When a vacuum-separated Hf₀.₅Zr₀.₅O₂ (211) slab containing 5 cation planes and constructed from the antipolar orthorhombic structure (space group Pbca) (8 H₂O adsorbed on each side of the slab per 90 Å² cell, Hf and Zr on alternating planes, indexed to a 10.0 × 5.2 × 5.1 Å bulk cell) is calculated with r2SCAN+rVV10 (remark: not checked against measurements; some molecules are loosely bound and turn easily; sensitive to the arrangement of H), the magnitude of the vacuum-level step across the film is 0.23 eV.

We ran LAK on r2SCAN geometries on an O atom (bonded to 1 In, 1 Ga and 1 Zn; 3.74 Å from the defect) at interstitial H (charge -1; as a hydroxyl; nearest metals In at 2.5 Å, In at 2.5 Å, In at 2.7 Å, Zn at 2.8 Å and Zn at 2.8 Å) in InGaZnO₄ quenched into the amorphous state at 3 K ps⁻¹ (remark: such values missed their lab check; a learned potential made the glass; it may ionize in a larger cell; metals trap two of the electrons, and in HSE06 such forms are almost never as stable as charge +1; includes a lasting rearrangement of the glass) and found that its nuclear quadrupole coupling constant C_Q of ¹⁷O is 5.18 MHz.

When the P–F complex (P_Ge–Fᵢ) in Ge (at the measured lattice, charge 0, atom: Ge with 1 F at 2.06 Å, 3 Ge at 2.46 Å and 1 P at 2.62 Å, 2.1 Å from the defect) is calculated with HSE06 ΔSCF on r2SCAN geometries (remark: such values missed their lab check; one k-point can split like atoms by about 0.3 eV), the Ge 2p binding energy shift with respect to the pristine bulk is 0.28 eV.

When RbIn₄ in I4/mmm, tetragonal (r2SCAN-relaxed structure) is calculated with HSE06, the Sharvin conductance per unit area through the (001) plane is 0.175 ×10¹⁵ S/m², the Sharvin conductance per unit area through the (100) plane is 0.401 ×10¹⁵ S/m², the Sharvin conductance per unit area through the (110) plane is 0.378 ×10¹⁵ S/m², the Sharvin conductance per unit area through the (101) plane is 0.380 ×10¹⁵ S/m² and the Sharvin conductance per unit area through the (111) plane is 0.367 ×10¹⁵ S/m².

We ran r2SCAN+rVV10 on the reaction N-Hf(NMe2)3* + NH3 + NH3 → N-Hf(NH2)(NMe2)2* + HNMe2 + NH3 (co-reactant's ligand exchange; following N-H* + Hf(NMe2)4 → N-Hf(NMe2)3* + HNMe2; the grafted Hf is bonded to one NH and one NH2 of the surface) on β-Si₃N₄ (0001) surface with NH₂ and NH densities of 6.0 and 6.0 nm⁻², respectively (1.50 nm² supercell) and found that its Bader charge of the reacting Hf atom at the transition state is 2.50 e.

We ran r2SCAN-D4//ωB97X-D3(BJ) on electron-impact cracking of SiBr₃ gas to SiBr₂⁺ + Br + 2e⁻ (remark: not checked against measurements) and found that its thermochemical threshold Eth(0 K) is 11.48 eV.

We ran PBE0-D3(BJ)//ωB97X-D3(BJ) on gaseous RhF2(OH) (name: difluoro(hydroxo)rhodium) (remark: not checked against measurements; a ground state's spin is unsure) and found that its adiabatic IE is 10.54 eV.

We ran r2SCAN-D4//ωB97X-D3(BJ) on the gas-phase dissociation HfCp2(OMe) → HfCp2 + OCH3 (remark: not checked against measurements; a ground state's spin is unsure) and found that its D_0 is 4.87 eV.